Simulation summary

rev-vdW-DF2 predicts that *MoO2Br2 → *MoOBr2 + *O on Mo(321) predosed with bromine to 6.3 atoms nm⁻² (periodic surface cell of 1.11 square nanometres) (remark: the layer rearranges into a higher form than its reference, and a lower one may exist) has a molybdenum-oxygen distance in the activated complex (bond being broken) of 2.67 Å, a magnitude of the imaginary vibrational wavenumber at the saddle point, slab kept rigid of 68 cm⁻¹, a q_Bader(ads) at the TS of -2.03 e and a zero-point energy correction to the forward activation energy of -0.01 eV.